We ran r2SCAN+U on B5CoLaO10 (space group #14) and found that its E_hull is 0.0 meV per atom and its density ρ is 4.29 g/cm^3. We ran r²SCAN on CuInMgTi (space group #99) and found that its Curie point Tc is 181 K, its MFA critical temperature Tc is 270 K, its Weiss temperature is 270 K and its total magnon bandwidth W_mag is 265 meV. We ran r²SCAN on AlHfPd6 (space group #123) (remark: metallic, and in good metals electrons carry most of the heat) and found that its B/G ratio is 2.97, its compressional wave velocity is 4.85 km/s, its transverse wave speed cT is 2.34 km/s, its average sound speed v_avg is 2.63 km/s, its T_Debye is 316 K and its minimal lattice thermal conductivity (k_min) is 0.86 W/(m K). We ran r²SCAN on NiRuSn2Ta2 (space group #122) and found that its r²SCAN energy gap without spin-orbit interaction is 0.43 eV.